DFT results

Calculations on ordered Nb0.25Ta0.75O2 (space group Immm, no. 71) with PET-OMat-S (machine-learned potential) yield a lowest ω_opt(Γ) (< 0 if imaginary) of -178.3 cm-1.
With DFT-PBE, we obtain for TaNb2AsO10 (space group Amm2, no. 38) a lowest ω_opt(Γ) (< 0 if imaginary) of 60.12 cm-1.
Calculations on MoSi2-type Au2Al (under an applied pressure of 12 GPa) with DFT-PBEsol yield a lowest ω_opt(Γ) (< 0 if imaginary) of 111.0 cm-1.
With SevenNet-0+D3(BJ) (machine-learned potential), we obtain for ZnSnO2 (space group P4mm, no. 99) a lowest ω_opt(Γ) (< 0 if imaginary) of 128.9 cm-1.
Calculations on cuprite-type silver oxide (ε_biax = -1.6% in the (001) plane) with DFT-PBEsol yield a lowest ω_opt(Γ) (< 0 if imaginary) of 41.20 cm-1.
Calculations on Sr2PbTiO6 (space group Fm-3m, no. 225) with SevenNet-l3i5 (machine-learned potential) yield a lowest ω_opt(Γ) (< 0 if imaginary) of -166.1 cm-1.
With PET-OMat-S (machine-learned potential), we obtain for KLiSnN2 (space group P-4m2, no. 115) (ε_biax = -0.5% in the (100) plane) a lowest ω_opt(Γ) (< 0 if imaginary) of 88.22 cm-1.
With DFT-PBEsol, we obtain for MgZnPI (space group P3m1, no. 156) ((0001) in-plane biaxial strain of +1.6%, no out-of-plane cell relaxation) a lowest ω_opt(Γ) (< 0 if imaginary) of 58.69 cm-1.
With PET-MAD-S 1.6 (machine-learned potential), we obtain for CaHgH3 (space group R3c, no. 161) a lowest ω_opt(Γ) (< 0 if imaginary) of -369.2 cm-1.
Calculations on In2AsSb (space group P3m1) with PET-OMAD-S (machine-learned potential) yield a lowest ω_opt(Γ) (< 0 if imaginary) of 36.04 cm-1.
With PET-MAD-S 1.6 (machine-learned potential), we obtain for NaSrP (space group P-62m, no. 189) (ε_biax = -1% in the (0001) plane) a lowest ω_opt(Γ) (< 0 if imaginary) of 91.70 cm-1.
Calculations on SnBi2Sb2Te7 (space group P-3m1, no. 164) (under an applied pressure of 0.5 GPa) with PBE+D3(BJ) yield a lowest ω_opt(Γ) (< 0 if imaginary) of 21.80 cm-1.
Calculations on W2CoNi (space group P4/mmm) with MACE-MPA-0 (machine-learned potential) (remark: not the ground state) yield a lowest ω_opt(Γ) (< 0 if imaginary) of 91.38 cm-1.
Calculations on Ca2TiPbO6 (space group Fm-3m, no. 225) with DFT-PBE yield a lowest ω_opt(Γ) (< 0 if imaginary) of -233.3 cm-1 and a one-third of the trace of the high-frequency dielectric tensor of 5.588.
Calculations on L12 Pd3Au with MACE-MPA-0 (machine-learned potential) yield a lowest ω_opt(Γ) (< 0 if imaginary) of 114.6 cm-1.
Calculations on MgFeF4 (space group Cmmm, no. 65) (uniaxial strain ε = -0.75% along [001]) with DFT-PBEsol (remark: doubtful) yield a lowest ω_opt(Γ) (< 0 if imaginary) of -56.05 cm-1.